Computed values

PBEsol gives Ti2NbGe6 in C222 an elastic Debye temperature of 504.1 K.
PBEsol predicts that Mo4Ir3Pt in Cmm2 has an elastic Debye temperature of 464.9 K.
PBEsol gives CoMoPbRh5 in Pmmm, #47 an elastic Debye temperature of 428.9 K.
PBEsol gives Ca3O4Zn in Cmmm, #65 an elastic Debye temperature of 532.2 K.
PBEsol predicts that S8Sn2WZr in C2/m, #12 has an elastic Debye temperature of 254.9 K.
PBEsol predicts that Ca2O4Pd in Cmmm, #65 has an elastic Debye temperature of 494.6 K.
HSE06 predicts that GeSc3Te2 in Immm, #71 has an elastic Debye temperature of 331.6 K.
HSE06 gives La3Sb4Y in Cmmm, #65 an elastic Debye temperature of 242.9 K.
HSE06 gives Al4CuPtRh2 in C222, #21 an elastic Debye temperature of 447.9 K.
PBEsol gives AgTlSe in Pnma an elastic Debye temperature of 145.0 K.
LDA gives AlH5Rb2 in P4/mmm, #123 an elastic Debye temperature of 341.8 K.
PBEsol predicts that Al2BaCdSi in Imm2, #44 has an elastic Debye temperature of 325.1 K.
PBEsol predicts that Ba3S9SrTa2 in P-3m1, #164 has an elastic Debye temperature of 240.1 K.
LDA gives Ti2WAl in P4/mmm an elastic Debye temperature of 409.9 K.
PBEsol predicts that CdZn4S3Se2 in R3m has an elastic Debye temperature of 284.1 K.
PBEsol gives Cd4MgSe5 in R3m, #160 an elastic Debye temperature of 190.0 K.
PBEsol predicts that Ti2Pt2SnSi in R3m has an elastic Debye temperature of 332.7 K.
PET-MAD-S 1.6 (machine-learned potential) predicts that Ca4O3Te in Pm-3m, #221 has an elastic Debye temperature of 455.5 K.
HSE06 predicts that N4TiY3 in Pm, #6 has an elastic Debye temperature of 438.9 K.
HSE03 predicts that LaZnPO in R-3m has an elastic Debye temperature of 393.5 K.
PBEsol predicts that Nb2PdC in R-3m has an elastic Debye temperature of 410.1 K.
PBEsol predicts that MgSO4 in Cmcm (at 2.5 GPa) has an elastic Debye temperature of 633.4 K.
optPBE-vdW predicts that GaIn2N6Sc3 in P3m1, #156 has an elastic Debye temperature of 431.4 K.
PBEsol predicts that AlN3Sc2 in C2/m, #12 has an elastic Debye temperature of 934.0 K.